DFT results

2H-MoTe2 (P63/mmc) with a substitutional Ta_Mo density of 5.4×10²⁰ cm⁻³ (4.17% of the Mo sublattice), bulk layered host at its undoped r2SCAN+rVV10 lattice constants, regularly spaced neutral dopants, without spin-orbit effects by HSE06 on r²SCAN+rVV10 geometries (remark: this method missed its lab check) → calculated band-gap change ΔEg for jellium hole doping of the pure host to the same carrier concentration -0.024 eV
zircon-type hafnium orthosilicate, substitutional Sb on the Hf site, spin magnetic moments of 0 and 1 μB in charge states +1 and 0, respectively by hybrid DFT (HSE06) (remark: one charge is never the lowest (negative U)) → trap level Et − Ev (+/0) 3.28 eV, trap depth Ec − Et (+/0) 3.97 eV
TiO2 glass, one triplet O2 molecule by rev-vdW-DF2 on r²SCAN+rVV10 geometries (remark: not checked against measurements; a learned potential made the glass; the search can miss sites where the gas takes an electron or reacts) → energy of solution at the energetically preferred site (w.r.t. the free gas, negative means bound, median of 5 model cells) 0.94 eV
cubic diamond (carbon), Mg at a substitutional site, spin magnetic moments of 1 and 0 μB in charge states -1 and -2, respectively by DD-r²SCAN (remark: such values missed their lab check) → full width at half maximum of the emission band at 0 K for electron capture at charge -1 0.30 eV, luminescence band width at 0 K for capture of a hole by the defect with charge -2 0.28 eV
bare Al(111) substrate, ordered monolayer of the amine C18H39N (R-NH2 → RNH2*, R = octadecyl), coverage 4.15 molecules nm⁻², 2 per surface cell by rev-vdW-DF2 (remark: this kind of calculation missed its lab check; such changes were mostly too negative; a thicker slab binds a little more weakly; its size may be too small, as electrons may leak into the layer) → work function difference (coated minus uncoated) -2.51 eV
Ga2O3 in the amorphous phase, O atom (bonded to 4 Ga at 1.96 to 2.11 Å), no defects, quench #7 by DFT (r2SCAN) (remark: such values missed their lab check; a learned potential made the glass) → ¹⁷O quadrupolar coupling constant C_Q -1.24 MHz, EFG tensor asymmetry 0.88
diffusion of subsurface N toward the stepped Mo(321) surface, 6 N adatoms per cell (10.8 per nm²), the least tightly bound one going from its lowest-energy absorbed state 2.15–4.3 Å deep to the lowest-energy one up to 2.15 Å deep, the rest staying on the surface by RPBE + harmonic transition-state theory on rescaled rev-vdW-DF2 geometries and vibrations (remark: not checked against measurements; a whole plane shifted sideways, so it may depend on the slab's size) → log₁₀(k/s⁻¹) at 200 °C 0.1, log₁₀(k/s⁻¹) at 300 °C 2.3, log₁₀(k/s⁻¹) at 400 °C 3.9
CoCp(CO)2 adsorbed on Si-terminated CoSi2(111) precovered with 8.1 Cl per nm², slab cell with a surface area of 1.49 nm² by optB88-vdW//rev-vdW-DF2 (remark: the same calculation in rev-vdW-DF2 missed its lab check on clean surfaces; the surface itself rearranges) → ΔE_ads (negative for stable adsorption) -0.64 eV